Computed values

NaLiZrF₆ (space group P312, trigonal) was studied in HSE12 (remark: doubtful: it includes the strain energy of another functional's geometry), where its ΔE_mix vs. P-31m Na₂ZrF₆ and P-31m Li₂ZrF₆ equals 14.72 meV/atom.